## BaU2S5 (P21/c)
r2SCAN results
magnetization: 0.24 T

## Zr2CoGa3 (P63/mmc)
r2SCAN results
magnetization: 0.30 T
spin polarization at the Fermi level: -25 %

## SrNpBr6 (R-3)
r2SCAN+rVV10 results
magnetization: 0.13 T

## VMnFeIr (F-43m)
r2SCAN results
magnetization: 1.11 T
spin polarization at the Fermi level: 4 %

## MnPdTe3 (Pm)
r2SCAN+rVV10 results
magnetization: 0.31 T
spin polarization at the Fermi level: 33 %

## Y3Sc (P63/mmc)
r2SCAN results
magnetization: 0.26 T
spin polarization at the Fermi level: -4 %

## Ba4ZnGa (P4/mmm)
r2SCAN+rVV10 results
magnetization: 0.011 T
spin polarization at the Fermi level: -8 %

## Gd2Cu(SO4)2(TeO3)2 (P-1)
r2SCAN+U results
magnetization: 0.61 T

## EuZr(BO3)2 (R-3)
r2SCAN results
magnetization: 0.67 T

## TiMnP (P-62m)
r2SCAN results
magnetization: 0.18 T
spin polarization at the Fermi level: -3 %

## Zr2Fe21B6 (Fm-3m)
r2SCAN results
magnetization: 1.81 T
spin polarization at the Fermi level: -48 %

## MoNi3Rh3 (P63/m)
r2SCAN results
magnetization: 0.33 T
spin polarization at the Fermi level: -43 %

## SrCu3Ru4O12 (Im-3)
r2SCAN results
magnetization: 0.28 T
spin polarization at the Fermi level: -100 %

## CrFe2GaC (P4/mmm)
r2SCAN results
magnetization: 0.12 T
spin polarization at the Fermi level: 6 %

## Fr3PuF7 (Cm)
r2SCAN results
magnetization: 0.17 T

## CeCuCd (P-62m)
r2SCAN results
magnetization: 0.22 T
spin polarization at the Fermi level: 24 %

## Sr (R-3m)
r2SCAN results
magnetization: 0.016 T
spin polarization at the Fermi level: -34 %

## Ba3U2PuO9 (Cm)
r2SCAN+U results
magnetization: 0.36 T

## kapellasite (Cu3Zn(OH)6Cl2)
r2SCAN+U+rVV10 results
magnetization: 0.18 T

## WFe4Ir (F-43m)
r2SCAN results
magnetization: 1.42 T
spin polarization at the Fermi level: -17 %

## CuPdP2O7 (C2/c)
r2SCAN results
magnetization: 0.087 T

## Gd3CCl3 (I4132)
r2SCAN results
magnetization: 0.007 T
spin polarization at the Fermi level: 35 %

## La4Ir6O19 (I23)
r2SCAN results
magnetization: 0.063 T

## AgAl2Se4 (I-4)
r2SCAN+rVV10 results
magnetization: 0.058 T
spin polarization at the Fermi level: -3 %

## SrNiN (Pnma)
r2SCAN results
magnetization: 0.074 T
spin polarization at the Fermi level: 15 %

## K3LiAuO4 (C2/c)
r2SCAN results
magnetization: 0.079 T
spin polarization at the Fermi level: -100 %

## CsAm2Cl8 (C2/m)
r2SCAN+rVV10 results
magnetization: 0.44 T
spin polarization at the Fermi level: 100 %

## Mn4CrS8 (R-3m)
r2SCAN results
magnetization: 0.88 T
spin polarization at the Fermi level: 88 %

## FrAmSe2 (R-3m)
r2SCAN+rVV10 results
magnetization: 0.51 T
spin polarization at the Fermi level: 100 %

## Cs2KTiBr6 (Immm)
r2SCAN+U+rVV10 results
magnetization: 0.033 T

## Mn12P5 (I4/m)
r2SCAN results
magnetization: 0.26 T
spin polarization at the Fermi level: -20 %

## Ca2AgMnCl8 (P2/m)
r2SCAN+U+rVV10 results
magnetization: 0.16 T
spin polarization at the Fermi level: 100 %